## 4-fold coordinated vacancy with a neighboring Sr atom in HfO2 at a relative chemical potential Δμ(O) of −2 eV
r2SCAN (Freysoldt) results
depth of the first electron: 1.55 eV
relaxation energy of the first electron: 1.04 eV
correlation energy U: 0.669 eV